First-principles data

Q: What does HSE06 hybrid DFT give for V_O defect in amorphous InGaZnO4 generated with a cooling rate of 3 K/ps (model 5 (168 atoms/cell), Fermi level at EC, reservoir ½O2) (remark: a learned potential made the glass; not checked against measurements)?
A: The combined formation (lowest) and long-range migration energy, E_f + Eb, in the +2 charge state is 3.75 eV.